Calculated properties

We ran LAK on r²SCAN geometries on an O atom (bonded to 4 Zn; 3.24 Å from the defect) at interstitial H (charge -1; as H on metal; nearest metals Zn at 1.6 Å, In at 1.9 Å, In at 3.1 Å, In at 3.3 Å and Zn at 3.5 Å) in non-crystalline In–Ga–Zn oxide with [In]:[Ga]:[Zn] = 2:1:3 (remark: such values missed their lab check; a learned potential made the glass; usually not the lowest form at this charge) and found that its quadrupole coupling C_Q of ¹⁷O is -0.99 MHz.
We ran RPBE on r²SCAN geometries on Ti_i in amorphous Ru₄₆W₂₈N₂₆ (relaxed from the largest voids, site-averaged) (remark: the same calculation in r2SCAN missed its lab check; a learned potential made the glass; other atoms move most in some hops; some hops don't start from their lowest state; the glass settled further at some sites; single hops understate the barrier to diffusion) and found that its barrier of the easiest single hop is 1.15 eV and its solution energy at the easiest hop's saddle (against bulk Ti) is -0.22 eV.
We ran r²SCAN on Os_Zr in monoclinic zirconium oxide in #14 (charge -2, atom: O with 3 Zr at 2.13 to 2.29 Å and 1 Os at 2.32 Å, 2.3 Å from the defect) and found that its Bader charge of O (ground state) is -1.30 e and its change in the Bader charge of O (from the perfect crystal) is 0.06 e.
We ran r²SCAN on AlP (F-43m) with Be on 1.56% of the Al sites (3.8×10²⁰ cm⁻³) (periodic array of neutral dopants, at the undoped r2SCAN lattice) (remark: not checked against measurements) and found that its mean linear lattice strain if the cell were freed is -0.125 %, its linear lattice strain per dopant density is -3.28 Å³ and its computed change in the band gap from the dopants' lattice strain alone is -0.007 eV.
We ran LAK on r²SCAN geometries on Bi-substituted 4H-SiC (P63mc, dopant concentration 3.8×10²⁰ cm⁻³, 0.781% of C positions) (charge-neutral periodic doping, hexagonal site bonded to 4 silicon atoms, cell fixed to the undoped r2SCAN lattice, dopant site symmetry 3m, no spin-orbit interaction) (remark: not checked against measurements; another form is close in energy, and other methods may prefer it; its carriers are neither clearly free nor bound) and found that its computed mean energy of the lowest majority-spin impurity band in the gap (above the valence band edge) is 0.35 eV, its computed bottom of the lowest majority-spin impurity band in the gap (above the valence band edge) is 0.13 eV, its computed top of the lowest majority-spin impurity band in the gap (above the valence band edge) is 0.67 eV, its filling of the lowest majority-spin impurity band in the gap is 100 %, its share on Bi of the lowest majority-spin impurity band in the gap is 27 % and its share on Bi's neighbors of the lowest majority-spin impurity band in the gap is 14 %.
We ran GGA-PBEsol on F atoms randomly occupying interstitial sites in copper dialuminide in #140 (defect-to-lattice-site ratio 2.9:100) and found that its shortest distance from F to the nearest F is 4.01 Å, its shortest distance from F to the nearest Cu is 3.13 Å, its shortest distance from F to the nearest Al is 1.78 Å, its shortest distance from Cu to the nearest Cu is 2.41 Å, its shortest distance from Cu to the nearest Al is 2.46 Å and its shortest distance from Al to the nearest Al is 2.64 Å.
When Niᵢ in silicon carbodiimide nitride in #41 is calculated with HSE, the distance from the Ni atom to its nearest neighbour, N (charge +2) is 2.07 Å, the distance from the Ni atom to its nearest neighbour, N (charge +1) is 2.08 Å, the distance from the Ni atom to its nearest neighbour, C (charge 0) is 1.86 Å, the distance from the Ni atom to its nearest neighbour, C (charge -1) is 1.82 Å, the distance from the Ni atom to its nearest neighbour, C (charge -2) is 1.86 Å and the distance from the Ni atom to its nearest neighbour, C (charge -3) is 1.81 Å.
We ran binary-encounter-Bethe (BEB) theory on G0W0 levels//ωB97X-D3(BJ) on gaseous SeH(OMe) (name: hydrido(methoxo)selenium) (remark: not checked against measurements) and found that its total electron-impact ionization cross section at 70 eV is 9.38 Å², its total electron-impact ionization cross section at 100 eV is 9.07 Å², its total electron-impact ionization cross section at 200 eV is 7.14 Å², its total electron-impact ionization cross section at 500 eV is 4.16 Å² and its total electron-impact ionization cross section at 1000 eV is 2.52 Å².